Computed values

| Compound | System | Method | Remark | Calculated center of gravity of the in-gap impurity band relative to the valence-band maximum [eV] | Calculated bottom of the impurity band in the band gap, measured from the valence band maximum [eV] | Calculated energy above the VBM of the top of the impurity band in the bandgap [eV] | Occupancy of the in-gap impurity band [%] | Weight of the in-gap impurity states on the I site [%] | Contribution of the atoms neighboring I to the in-gap impurity band [%] |
|---|---|---|---|---|---|---|---|---|---|
| iodine-doped R3m InGaZnO4 with a dopant concentration of 1.4×10²¹ cm⁻³ (2.78% of the oxygen sites) | Ga and Zn in different layers, q = 0 dopant with periodic images, nearest neighbors 1 Ga and 3 Zn, r2SCAN lattice of the undoped host, no SOC | HSE06 on r²SCAN geometries | not checked against measurements; the valence band edge is ill-defined | 0.20 | 0.07 | 0.30 | 100 | 36 | 7 |